| Formula | Symmetry | Case | Theory | Ionisation energy by the slab's functional [eV] | Electron affinity by the slab's functional [eV] | observed |
|---|---|---|---|---|---|---|
| Ge1 N1 O2 Sc1 | P63/mmc | (10-10) facet | r2SCAN | 5.82 | 3.63 | - |
| wurtzite GaP | P63mc | (10-10) surface | r²SCAN+rVV10 | 5.39 | 3.66 | GaP (F-43m): ionisation energy = 5.86 eV, electron affinity = 3.61 eV |
| rock-salt BaTe | Fm-3m | (111) facet | r²SCAN+rVV10 | 2.63 | 0.72 | BaTe (cubic, Fm-3m): ionisation energy = 4.8 eV (298 K, photoelectric threshold), electron affinity = 1.43 eV (298 K) |
| tetragonal BiOI | P4/nmm | (001) surface, against: InP | r²SCAN+rVV10 | 6.65 | 4.75 | - |
| Al1 Cu1 Se1 Te1 | I212121 | (101) facet | r²SCAN+rVV10 | 5.23 | 4.04 | - |